DFT-LDA run on ordered BaS0.25Se0.75 (P4/mmm, no. 123) finished: atomic volume = 33.3 A^3/atom
HSEsol run on Hg3PbS3Te (Pmn2_1, no. 31) finished: atomic volume = 27.1 A^3/atom
r2SCAN meta-GGA run on Ti3Mo2Si3C8 (P3m1) finished: atomic volume = 12.0 A^3/atom
DFT (PBEsol) run on InGa2AsSb2 (Cm, no. 8) finished: atomic volume = 28.3 A^3/atom